We ran PBEsol on the V_K (q = 0) defect in CsKCdSn [Amm2, #38] (32 atoms per supercell) (remark: doubtful: the moment doesn't fit the electron count, so bands are partly filled on this k-mesh) and found that its theoretical gap between filled and empty levels is 0.000 eV.
We ran HSE06 on the Br_Se defect (site 1 of 2) in Pb2SeTe [P4/mmm, #123] (substituted fraction x = 1/6) and found that its theoretical gap between filled and empty levels is 0.000 eV.
When Ge11C [C2, #5] is calculated with PBEsol, the theoretical gap between filled and empty levels is 0.000 eV.
When the Ir_Nb defect in monoclinic aluminum orthoniobate (16.7% Ir doping) is calculated with BEEF-vdW, the theoretical gap between filled and empty levels is 0.583 eV.
We ran r2SCAN+D3(BJ) on the Nb_Hf defect (site 2 of 3) in Hf3ZrS7Se [Pm, #6] (substituted fraction x = 1/6) and found that its theoretical gap between filled and empty levels is 0.000 eV.
When Cd substituting for Hg (site 3 of 5) in Hg5ZnTe6 [P3m1] (1 in 15) is calculated with vdW-DF2, the theoretical gap between filled and empty levels is 0.000 eV.
When Mo substituting for V in α-Cu3V2O8 [P-1] (1 in 4) is calculated with PBEsol0, the theoretical gap between filled and empty levels is 1.142 eV, the net spin moment of the cell is 5 μB and the largest spin moment on one atom is 0.765 μB.
When the V_As (q = 0) defect (site 3 of 4) in Ga6AlAs4Sb3 [Cm, #8] (42 atoms per supercell) is calculated with HSE06, the theoretical gap between filled and empty levels is 0.000 eV.
We ran HSE06 on the Bi_S defect in stannite Ag2CdSnS4 (substituted fraction x = 1/16) and found that its theoretical gap between filled and empty levels is 0.000 eV.
We ran vdW-DF3-opt1 on the V_P (q = 0) defect in NaInP [C2/m, #12] (36 atoms per supercell) and found that its theoretical gap between filled and empty levels is 0.000 eV.
We ran PBEsol on the Bi_Te defect in Ag2TeS2Se [Cc, #9] (substituted fraction x = 1/8) (remark: doubtful: it relaxed to a cell whose proportions differ from the given one's by over 8%) and found that its theoretical gap between filled and empty levels is 0.000 eV.
We ran evGW@r2SCAN on CsCaMnCl6 [C2, #5] and found that its theoretical gap between filled and empty levels is 4.468 eV.
We ran r2SCAN+D3(BJ)-ATM+SOC on TaAs [I41md] and found that its theoretical gap between filled and empty levels is 0.000 eV.
When vanadium replacing Hg in cinnabar (mercury(II) sulfide) (substituted fraction x = 1/12) is calculated with DSH, the theoretical gap between filled and empty levels is 2.046 eV, the net spin moment of the cell is 3 μB and the largest spin moment on one atom is 2.656 μB.
When the v_O (q = 0) defect (site 4 of 6) in Ta2NbVO10 [Amm2, #38] (28 atoms per supercell) is calculated with r2SCAN, the theoretical gap between filled and empty levels is 0.545 eV.
When a neutral In vacancy (site 4 of 4) in In8As7Sb [R3] (32-atom cell) is calculated with HSE06, the theoretical gap between filled and empty levels is 0.000 eV.
We ran SOGGA11-X on the Hf_Ta defect in potassium metatantalate [C2/m, #12] (substituted fraction x = 1/6) and found that its theoretical gap between filled and empty levels is 4.904 eV, its net spin moment of the cell is 1 μB and its largest spin moment on one atom is 0.506 μB.
We ran HSE06 on the Sn_Ga defect (site 4 of 4) in Ga4Al2P3Sb3 [P3m1, #156] (substituted fraction x = 1/12) and found that its theoretical gap between filled and empty levels is 0.000 eV.
When Si substituting for O (6-fold site) in Ba3SrNb2O9 [P-3m1] (1 in 18) is calculated with PBE0, the theoretical gap between filled and empty levels is 0.000 eV.
When the P_As (q = 0) defect (site 2 of 3) in In6N2PAs3 [P1, #1] (24 atoms per supercell) is calculated with HSE06, the theoretical gap between filled and empty levels is 0.048 eV.
We ran PBEsol on Cd substituting for Ga (site 2 of 3) in AgInGa4Te8 [C2] (25% Cd) and found that its theoretical gap between filled and empty levels is 0.000 eV.
When a neutral Zn vacancy (5-fold site) in CuZn2WO6 [P1] (30-atom cell) is calculated with PBE0, the theoretical gap between filled and empty levels is 2.312 eV, the net spin moment of the cell is 1 μB and the largest spin moment on one atom is 0.768 μB.
When Te substituting for Sb (site 1 of 3) in In7P2As2Sb3 [P1] (1 in 6) is calculated with HSE06, the theoretical gap between filled and empty levels is 0.000 eV.
When the P_N defect (site 3 of 4) in ScInAl6N8 [C2/m, #12] (12.5% P doping) is calculated with HSE06 (remark: doubtful: the step to a band edge, which was taken from another method's bands, may not hold here), the theoretical gap between filled and empty levels is 0.000 eV.